Calculated properties

When trigonal CaPaNi₂P₂ in P3̄m1 is calculated with r2SCAN, the Bader volume averaged over Ca sites is 13.3 Å³, the Bader volume averaged over Pa sites is 19.0 Å³, the Bader volume averaged over Ni sites is 14.4 Å³ and the Bader volume averaged over P sites is 21.2 Å³.
When trigonal Na₃Li₂AlF₉ in P3̄m1 is calculated with r2SCAN, the NN Al–F separation is 1.79 angstrom, the NN Li–F separation is 1.88 angstrom and the NN Na–F separation is 2.61 angstrom.
When orthorhombic Sr₃Pd₃Zn₂ in Cmcm is calculated with r2SCAN, the real permittivity ε′ at 633 nm is -5.9 and the imaginary part of the dielectric constant at a wavelength of 633 nm is 14.
We ran r2SCAN+U on triclinic Mn₅Nb(PO₄)₆ in P1 and found that its opposite-spin valence band edge below the VBM is 0.12 eV and its absolute difference between majority- and minority-spin CBM energies is 0.06 eV.
We ran r2SCAN shifted to the HSE06 gap on RbNF6 in R-3 and found that its refractive index in the long-wavelength limit is 1.55, its ε_∞ is 2.39, its real part of the complex refractive index at 589 nm is 1.56, its long-wavelength Δn is 0.001, its birefringence Δn at 589 nm is 0.001 and its Abbe no. is 51.
When C5H5AgClN5O4 in P-1 is calculated with r2SCAN+rVV10, the average electron effective mass is 9.20 m₀.
We ran r2SCAN on monoclinic Ru₂Rh₃ in C2/m and found that its NN Ru–Rh separation is 2.65 angstrom.
When tetragonal Ca₂Ir₄ZnSi₃ in P4̄m2 is calculated with r2SCAN, the Zn quadrupolar coupling constant C_Q (absolute value) is 1.88 MHz and the highest zero-field quadrupole resonance frequency of the Zn nuclei is 0.563 MHz.
We ran r2SCAN+rVV10 on RhBr2Cl in Fddd and found that its hole mass parallel to the c-axis is 3.5 m₀, its b-axis hole effective mass is 3.8 m₀ and its hole effective mass along a is 6.8 m₀.
We ran r2SCAN on Ag2PbCdF8 in I-4m2 and found that its NN Pb–F separation is 2.22 angstrom, its NN Cd–F separation is 2.36 angstrom and its NN Ag–F separation is 2.47 angstrom.
When monoclinic CaMg₃Rh in P2₁/m is calculated with r2SCAN, the V_zz(Ca) is 2.82 ×10²¹ V/m², the η_Q(Ca) is 0.53, the Ca quadrupolar coupling constant C_Q (absolute value) is 2.78 MHz, the highest zero-field quadrupole resonance frequency of the Ca nuclei is 0.579 MHz, the V_zz(Rh) is 5.25 ×10²¹ V/m² and the η_Q(Rh) is 0.97.
We ran r2SCAN on rhombohedral La₃Cd₂Sb₃O₁₄ in R3̄m and found that its basal-plane hole effective mass is 2.6 m₀ and its hole mass parallel to the c-axis is 1.4 m₀.
We ran r2SCAN on cubic Pt₆Ga₂B in Fm3̄m and found that its ⟨q_Bader⟩(Pt) is -0.40 e, its ⟨q_Bader⟩(Ga) is 0.93 e and its ⟨q_Bader⟩(B) is 0.57 e.
We ran r2SCAN on Li4Hg4In3 in P2/m and found that its lightness (L*) is 89, its CIELAB red-green coordinate a* is 0.00, its b* value is 0.00 and its chroma in the CIE L*a*b* colour space is 0.00.
We ran r2SCAN+U on trigonal NiCoAsO₆ in P3̄1c and found that its m(Ni) is 1.77 μB, its m(Co) is 0.91 μB and its m(O) is 0.19 μB.
When monoclinic C₁₄H₁₀O₈ in C2/c is calculated with r2SCAN+rVV10, the average electron effective mass is 5.90 m₀.